Computed values

Experiment gives HfO2 (PbCl2 type, Pnma) a bulk modulus of 340 GPa. Calculations on HfO2 (No. 137) with r2SCAN yield a calculated derivative of the smallest direct gap with respect to ln V of -0.29 eV and a hydrostatic bulk modulus of 194 GPa.
With r2SCAN, we obtain for thiospinel Cr2MnS4 a calculated derivative of the smallest direct gap with respect to ln V of 0.43 eV, a normalized volume derivative of the magnetic moment, (V/M)(dM/dV) of 0.36 and a hydrostatic bulk modulus of 88.3 GPa.
With r²SCAN+rVV10, we obtain for BaCl5La (No. 15) a calculated derivative of the smallest direct gap with respect to ln V of -1.75 eV and a hydrostatic bulk modulus of 40.5 GPa.
With r²SCAN+U, we obtain for Co2La2O7 (No. 82) a calculated derivative of the smallest direct gap with respect to ln V of -0.26 eV, a normalized volume derivative of the magnetic moment, (V/M)(dM/dV) of 0.43 and a hydrostatic bulk modulus of 130 GPa.
Calculations on Ba2F2O9Ti4 (No. 12) with r2SCAN yield a calculated derivative of the smallest direct gap with respect to ln V of -1.57 eV and a hydrostatic bulk modulus of 133 GPa.
Calculations on AcNbO4 (No. 88) with r2SCAN yield a calculated derivative of the smallest direct gap with respect to ln V of -1.06 eV and a hydrostatic bulk modulus of 109 GPa.
With r²SCAN+rVV10, we obtain for CdGa2Se2Te2 (No. 5) a calculated derivative of the smallest direct gap with respect to ln V of -2.18 eV and a hydrostatic bulk modulus of 37.2 GPa.
With r²SCAN+rVV10, we obtain for As2SSe2 (No. 2) a calculated derivative of the smallest direct gap with respect to ln V of 0.61 eV and a hydrostatic bulk modulus of 14.1 GPa.